Compound; System; Functional; Remark; Overall reaction energy per atom removed [eV]
amorphous AlF3; reaction Al* + 3 F* + 2 Ga(NMe2)3(g) → Al vacancy + AlF(NMe2)2(g) + 2 GaF(NMe2)2(g) at a top Al atom (originally bonded to 5 F), 1.39 nm² cell; RPBE//r2SCAN+rVV10; "r2SCAN+rVV10 missed its lab check on which materials etch; one site of one small amorphous model"; 2.71
(100) facet of HfF4; reaction Hf* + 4 F* + 4 HI(g) → Hf vacancy + HfI4(g) + 4 HF(g) at a top Hf atom (originally bonded to 6 F), A = 1.52 nm² per surface cell; RPBE//r2SCAN+rVV10; r2SCAN+rVV10 missed its lab check on which materials etch; 2.28
fluorinated α-phase Al2O3(0001) with 15.3 F per square nanometre; reaction Al* + 3 F* + CH3COOH(g) → Al vacancy + AlF2(CH3COO)(g) + HF(g) at a top Al atom (originally bonded to 3 O and 3 F), A = 1.37 nm² per surface cell; rev-vdW-DF2//r2SCAN+rVV10; r2SCAN+rVV10 missed its lab check on which materials etch; 3.60
β-ZrF4(100); reaction Zr* + 4 F* + Sn(acac)2(g) → Zr vacancy + ZrF3(acac)(g) + SnF(acac)(g) at a top Zr atom (originally bonded to 6 F), 1.54 nm² cell; RPBE//r2SCAN+rVV10; r2SCAN+rVV10 missed its lab check on which materials etch; 0.19